First-principles data

Formula	Space group	System	Method	Remark	Result
TiTe3	P21/m	at 8 GPa	r2SCAN+D3(BJ)	-	cell volume per atom 23.6 A^3/atom
YRh	P63/mmc	-	HSE03	-	N(E) within ~0.2 eV of E_F 0.413 states/eV per atom; Fermi velocity averaged over the Fermi surface 4.324 10⁵ m/s
CaMn2NAs	Cmcm	-	r2SCAN	-	maximum atom-resolved spin moment 3.309 μB
YZnGa3	I4mm	-	HSE06	-	frequency of the lowest Γ-point optical mode (negative values denote imaginary frequencies) 26.00 1/cm
B3NP2	Imm2	-	MACE-MPA-0 (machine-learned potential)	-	formation energy -0.33 eV per atom
Rb2MnCl4Br2	I4/mmm	-	rSCAN	doubtful	harmonic mean of the directional hole effective masses 1.512 m0
Ni2AuZn3	P4/mmm	on the lattice of Ni2AuCu3	r2SCAN	-	frequency of the lowest Γ-point optical mode (negative values denote imaginary frequencies) 91.99 1/cm
ZrGa2Al	I-4m2	-	SevenNet-l3i5 (machine-learned potential)	-	Hill shear modulus 35.68 GPa; modulus of elasticity (Hill average) 96.58 GPa; elastic tensor component C11 155.1 GPa; elastic tensor component C12 125.6 GPa; elastic tensor component C13 64.83 GPa; elastic tensor component C33 172.3 GPa
Ba2LaTaO6	C2/m	at 2.5 GPa	PBEsol	-	cell volume per atom 15.6 A^3/atom
Hf2WPd	P4/mmm	+1.5% uniaxial strain parallel to [110]	LDA	-	N(E) within ~0.2 eV of E_F 0.694 states/eV per atom; Fermi velocity averaged over the Fermi surface 4.266 10⁵ m/s
Cu2GeS2Se	Imm2	-	HISS	doubtful	theoretical bandgap energy 1.25 eV
Al2B5N6P	R3m	+1.5% biaxial strain in the (0001) plane	GFN1-xTB (tight binding)	-	N(E) within ~0.4 eV of E_F 0.049 states/eV per atom; elastic strain energy 4.434 meV/atom; average of the two in-plane principal stresses (tension taken as positive) 5.486 GPa